First-principles data

The reaction HfCl4 → HfCl3* + Cl* at a full inhibitor layer of bis(dimethylamino)dimethylsilane (bound by SiMe2(NMe2)2 + H* → SiC4H12N* + C2H7N; 1.7 per nm²) on OH-terminated amorphous HfO2 (6.7 OH nm⁻²) (surface cell area 1.19 nm², p = 10 Pa) was studied in transition-state theory on r²SCAN+rVV10 (remark: not checked against measurements; includes a rearrangement of the surface; one patch of a glass that a learned potential made; with estimated vibrations), where its log10(A / s⁻¹) for the reaction from the adsorbed state at 250 °C equals 13.0 and its log10(k/s⁻¹) from the adsorbed state at 250 °C equals 2.3.
The reaction N-H* + Hf(MeCp)2Me2 → N-Hf(MeCp)2Me* + CH4 (Hf(MeCp)2Me2 = dimethylbis(methylcyclopentadienyl)hafnium) at a full inhibitor layer of acetic acid (bound by AcOH + NH2* → C2H3O2* + NH3; 4.3 per nm²), less one molecule per cell, on a-Si3N4 with 4.3 NH2/nm² and 4.3 NH/nm² (surface cell area 1.16 nm², p = 10 Pa) was studied in transition-state theory on r²SCAN+rVV10 (remark: not checked against measurements; crowded by its periodic images; its edge-sharing tetrahedra may be unusually reactive; one patch of a glass that a learned potential made; the slab has a lower form; with estimated vibrations), where its log10(A / s⁻¹) for the reaction from the adsorbed state at 250 °C equals 12.0 and its log10(k/s⁻¹) from the adsorbed state at 250 °C equals -5.9.
The reaction HfCpCl3 → Hf(C5H5)Cl2* + Cl* (HfCpCl3 = trichloro(cyclopentadienyl)hafnium) at a full inhibitor layer of acetic acid (bound by AcOH → C2H3O2* + ½ H2; 7.6 per nm²) on pristine Ru(0001) (surface cell area 1.57 nm², p = 10 Pa) was studied in transition-state theory on r²SCAN+rVV10 (remark: not checked against measurements; from a constrained structure, not a true saddle; the inhibitors move aside, over an unknown barrier; with estimated vibrations), where its log10(A / s⁻¹) for the reaction from the adsorbed state at 250 °C equals 11.8 and its log10(k/s⁻¹) from the adsorbed state at 250 °C equals -40.4.
Within transition-state theory on r²SCAN+rVV10, the reaction [C5H5N]H* + Hf(NMe2)4 → [C5H5N]Hf(NMe2)3* + HNMe2 (Hf(NMe2)4 = tetrakis(dimethylamido)hafnium) at a full inhibitor layer of pyridine (bound by pyridine + H* → C5H6N*; 1.4 per nm²), less one molecule per cell, on OH-terminated amorphous TiO2 (4.1 OH nm⁻²) (surface cell area 1.46 nm², p = 10 Pa) (remark: not checked against measurements; a higher saddle may lie on the way; from a constrained structure, not a true saddle; one patch of a glass that a learned potential made; with estimated vibrations) is found to have a log10(A / s⁻¹) for the reaction from the adsorbed state at 250 °C of 13.1 and a log10(k/s⁻¹) from the adsorbed state at 250 °C of 0.6.